(V_O + H) near the interface of amorphous SiO2 with overlying orthorhombic HfO2(100), 0.3 Å from interface 1, on the orthorhombic HfO2 side | r²SCAN (remark: one site in one model; the passivant doesn't stay bonded at the defect; its depth differs with its charge; not checked against measurements) | reaction energy of passivation, atoms exchanged with H2 molecules (negative if exothermic), EF at gap center of orthorhombic HfO2: -0.28 eV
an O vacancy with added 2 H near the interface of amorphous La2O3 on amorphous SiO2, 1.6 Å into the amorphous SiO2 from interface 1 | r²SCAN (remark: one site in one model; the defect moves or rebonds away from this site; the passivant doesn't stay bonded at the defect; an unsure charge correction; its depth differs with its charge; not checked against measurements) | energy of reaction for passivation, atoms referenced to H2 molecules, Fermi energy at midgap of a-La2O3 (negative = exothermic): -1.36 eV
N on O's site with added H near the interface of amorphous Al2O3 on amorphous InGa3Zn2O8, 6.3 Å into the amorphous InGa3Zn2O8 from interface 1 | HSE06 (remark: one site in one model; includes a wider rearrangement of the stack; an unsure charge correction; the passivant doesn't stay bonded at the defect; not checked against measurements) | energy of reaction for passivation, atoms referenced to H2 molecules, Fermi energy at midgap of a-InGa3Zn2O8 (negative = exothermic): -1.81 eV
N on Si's site with added H near the interface of pseudomorphic Si0.5Ge0.5 on Si(001), 3.1 Å into the Si from interface 1 | r²SCAN (remark: one site in one model; not checked against measurements) | defect passivation energy with a reservoir of H2 molecules and a mid-gap Fermi level in Si0.5Ge0.5 (negative for an exothermic reaction): -0.56 eV
H at an O vacancy near the interface of a Hf0.5Zr0.5O2/SiO2 stack on Si(001), first SiO2/Hf0.5Zr0.5O2 interface (no. 2), 0.1 Å into the amorphous Hf0.5Zr0.5O2 | r²SCAN (remark: one site in one model; the defect moves or rebonds away from this site; includes a wider rearrangement of the stack; a lower structure may be missing; not checked against measurements) | ΔE_pass (molecular H2 reference, EF at Si midgap, negative if exothermic): 0.38 eV
a Si dangling bond (backed by three N) with added H near the interface of Si3N4 on the polar faces of Al0.25Ga0.75N, 1.0 Å into the amorphous Si3N4 from interface 2, the N face, (000-1), of Al0.25Ga0.75N against Si3N4 | r²SCAN (remark: one site in one model; a lower structure may be missing; not checked against measurements) | defect passivation energy with a reservoir of H2 molecules and a mid-gap Fermi level in Al0.25Ga0.75N (negative for an exothermic reaction): -0.53 eV
an O vacancy with added 2 H near the interface of amorphous Al2O3 on SnO(001), 2.7 Å into the SnO from interface 1 | HSE06+D3(BJ) (remark: one site in one model; includes a wider rearrangement of the stack; a lower state of another sort isn't counted; the passivant doesn't stay bonded at the defect; not checked against measurements) | defect passivation energy with a reservoir of H2 molecules and a mid-gap Fermi level in SnO (negative for an exothermic reaction): 0.09 eV
an O vacancy with added H near the interface of amorphous HfO2 on amorphous Al2O3, 1.9 Å into the amorphous Al2O3 from interface 1 | HSE06 (remark: one site in one model; a lower structure may be missing; the passivant doesn't stay bonded at the defect; not checked against measurements) | energy of reaction for passivation, atoms referenced to H2 molecules, Fermi energy at midgap of a-HfO2 (negative = exothermic): -0.43 eV
N replacing one Si atom near the interface of the Si4O5N2/Si(001) stack after H addition, located in Si, interface 1 at a distance of 7.3 Å | HISS (remark: one site in one model; the passivant doesn't stay bonded at the defect; not checked against measurements) | ΔE_pass (molecular H2 reference, EF at Si midgap, negative if exothermic): -0.68 eV
C on N's site with added H near the interface of Si3N4 on the polar faces of GaN, 6.0 Å into the GaN from interface 2, the N face, (000-1), of GaN against Si3N4 | r²SCAN (remark: one site in one model; not checked against measurements) | defect passivation energy with a reservoir of H2 molecules and a mid-gap Fermi level in GaN (negative for an exothermic reaction): -0.08 eV
B on C's site with added H near the SiO2/4H-SiC(11-20) interface, 2.2 Å from interface 1, 4H-SiC side | HSE06 (remark: one site in one model; not checked against measurements) | reaction energy of defect passivation against molecular H2, with the Fermi level half the band gap above the 4H-SiC valence band edge (positive if endothermic, negative if exothermic): -0.31 eV
carbon substituting for oxygen together with added hydrogen near the amorphous SiO2/amorphous InGaZnO4 interface, 2.2 Å into the a-InGaZnO4 from interface 2 | HISS (remark: one site in one model; includes a wider rearrangement of the stack; an unsure charge correction; the passivant doesn't stay bonded at the defect; not checked against measurements) | energy of reaction for passivation, atoms referenced to H2 molecules, Fermi energy at midgap of a-InGaZnO4 (negative = exothermic): -1.65 eV